Simulation summary

| compound | symmetry | theory | remark | result |
|---|---|---|---|---|
| MnLiK2Cl5 | Cmc2_1, #36 | DFT-HSE06 | - | calculated least direct gap 5.39 eV |
| GaIn2Ti3 | Cmmm, #65 | DFT-r2SCAN | metallic, and in good metals electrons carry most of the heat | bulk over shear modulus 1.59; longitudinal sound speed 5.19 km/s; transverse sound speed 3.04 km/s; mean sound speed 3.37 km/s; Debye temperature 383 K; minimum lattice thermal conductivity 0.92 W/(m K) |
| Cu10YCa | Pmmm, #47 | DFT-r2SCAN | - | nearest neighbours (Cu–Cu) 2.47 Å; nearest neighbours (Y–Cu) 2.90 Å; nearest neighbours (Ca–Cu) 2.91 Å |
| Sc6AsSe2S3 | C2/m, #12 | DFT-r2SCAN | - | resistivity times mean free path along worst axis 26.2 ×10⁻¹⁶ Ω m² |
| alpha-GaLiO2 | R-3m, #166 | DFT-r2SCAN | - | electrons per atom (filled shells, Ga 4s) 0.5; band centre from the valence band top (filled shells, Ga 4s) -5.17 eV; electrons per atom (filled shells, Ga 4p) 0.7; band centre from the valence band top (filled shells, Ga 4p) -3.19 eV; electrons per atom (filled shells, O 2p) 5.1; band centre from the valence band top (filled shells, O 2p) -1.94 eV |
| Co4Si5 | P2_1/m, #11 | DFT-r2SCAN | - | elastic constant (C44) 146 GPa; elastic constant (C55) 142 GPa; elastic constant (C66) 132 GPa; elastic constant (C15) -10.6 GPa; elastic constant (C25) -3.3 GPa; elastic constant (C35) -3.1 GPa |
| MnCu2O5 | P-1, #2 | r²SCAN+U | - | magnetic moment 0.00 μB/atom |
| RhBaOF4 | Pbcm, #57 | DFT-r2SCAN | - | mean Bader charge (Ba) 1.76 e; mean Bader charge (Rh) 1.83 e; mean Bader charge (O) -0.82 e; mean Bader charge (F) -0.69 e |
| Bi2MgSrBa | Cmc2_1, #36 | r²SCAN+rVV10 shifted to the HSE06 gap | - | refractive index at 589 nm (along a) 4.25; refractive index at 589 nm (along b) 4.30; refractive index at 589 nm (along c) 4.13 |
| Ba3Na4As4 | Immm, #71 | r²SCAN+rVV10 | - | nearest neighbours (As–As) 2.51 Å; nearest neighbours (Na–As) 2.94 Å; nearest neighbours (Ba–As) 3.38 Å; nearest neighbours (Na–Ba) 3.44 Å |
| Ga2RbCsAs2O7 | Imm2, #44 | DFT-r2SCAN | - | shear modulus 17.4 GPa; Young's modulus 47.0 GPa; Poisson ratio 0.35; density 4.16 g/cm³; hydrostatic bulk modulus 48.7 GPa; universal anisotropy index 1.7 |
| MnNa4Cl6F | I-4m2, #119 | r²SCAN+U+rVV10 | - | energy above hull 128 meV/atom; density 2.16 g/cm³ |
| FeOSe | P2_1/c, #14 | DFT-HSE06 | - | calculated band gap 1.17 eV |
| WUC2 | Pnma, #62 | DFT-r2SCAN | metallic, and in good metals electrons carry most of the heat | bulk over shear modulus 1.65; longitudinal sound speed 5.61 km/s; transverse sound speed 3.25 km/s; mean sound speed 3.61 km/s; Debye temperature 460 K; minimum lattice thermal conductivity 1.2 W/(m K) |
| GaLaSr2Se5 | Cmc2_1, #36 | r²SCAN+rVV10 | - | gap slope with pressure -16.9 meV/GPa; calculated gap slope with log volume 0.69 eV; calculated least direct gap slope with log volume 0.69 eV; hydrostatic bulk modulus 41.2 GPa |
| AlCu2Pd4 | P1, #1 | DFT-r2SCAN | - | states at the Fermi level per eV per atom of its element (Pd 4d) 0.28; states at the Fermi level per eV per atom of its element (Cu 3d) 0.10; states at the Fermi level per eV per atom of its element (Al 3p) 0.30 |
| Rh4La2Ge3Sb | P-4m2, #115 | DFT-r2SCAN | - | interband ε2 (0.5 eV) 56; interband ε2 (0.75 eV) 39; interband ε2 (1 eV) 32; interband ε2 (1.25 eV) 33; interband ε2 (1.5 eV) 18; interband ε2 (2 eV) 13 |
| Zr5Sb3 | Pnma, #62 | DFT-r2SCAN | - | mean Bader charge (Zr) 1.03 e; mean Bader charge (Sb) -1.71 e |
| Lu2PbS4 | Pnma, #62 | DFT-r2SCAN | - | electrons per atom (filled shells, Pb 6s) 1.9; band centre from the valence band top (filled shells, Pb 6s) -6.71 eV; electrons per atom (filled shells, Pb 6p) 1.4; electrons per atom (filled shells, Lu 5d) 1.8; electrons per atom (filled shells, Lu 4f) 14; band centre from the valence band top (filled shells, Lu 4f) -3.79 eV |
| Na3Tl3PbCl8 | R-3m | r²SCAN+rVV10 | - | formation energy -1.59 eV/atom |
| FeF2·2H2O | C2/m, #12 | r²SCAN+U+rVV10 | - | magnetic moment 0.00 μB/atom |
| VFe2Pd6 | Fmmm | DFT-r2SCAN | - | site moments (V) -1.79 μB; site moments (Fe) 3.36 μB |
| Ga3ZnNi12 | P4/mmm, #123 | DFT-r2SCAN | - | states at the Fermi level per eV per atom of its element (Ni 3d) 0.57; states at the Fermi level per eV per atom of its element (Zn 3d) 0.023; states at the Fermi level per eV per atom of its element (Ga 4s) 0.12; states at the Fermi level per eV per atom of its element (Ga 4p) 0.13 |
| VTlRb2I6 | R-3, #148 | r²SCAN+U+rVV10 | - | electron density of states mass 10 m_e; effective density of conduction states at 300 K 8.3e+20 per cm³; distance to the next conduction band of its spin 0.96 eV; hole mass 3.4 m_e; hole density of states mass 4.5 m_e; effective density of valence states at 300 K 2.4e+20 per cm³ |